{"compound": "scandium and molybdenum co-doped ZrO2, monoclinic P21/c polymorph, 12.5% and 6.25% of cation sites respectively", "system": "stress-free, one quasi-random Zr26Sc4Mo2O64 cell", "method": "r2SCAN+rVV10", "mean Born effective charge of Sc [e]": 4.04, "mean Born effective charge of Zr [e]": 5.35, "mean Born effective charge of Mo [e]": 6.40, "mean Born effective charge of O [e]": -2.63}
{"compound": "tetragonal (P42/nmc) HfO2 co-doped with 6.25 at.% Sc and 6.25 at.% V (cation basis)", "system": "stress-free, one quasi-random Hf28Sc2V2O64 cell", "method": "r2SCAN+rVV10", "remark": "the tetragonal cell is distorted, and is tetragonal only on average; the cell is held, and may deform if free", "mean Born effective charge of Sc [e]": 4.05, "mean Born effective charge of Hf [e]": 5.30, "mean Born effective charge of V [e]": 5.00, "mean Born effective charge of O [e]": -2.60}
{"compound": "tetragonal (P42/nmc) HfO2 co-doped with 9.38 at.% Sc and 9.38 at.% V (cation basis)", "system": "stress-free, one quasi-random Hf26Sc3V3O64 cell", "method": "r2SCAN+rVV10", "remark": "the tetragonal cell is distorted, and is tetragonal only on average; the cell is held, and may deform if free", "mean Born effective charge of Sc [e]": 4.08, "mean Born effective charge of Hf [e]": 5.32, "mean Born effective charge of V [e]": 5.04, "mean Born effective charge of O [e]": -2.59}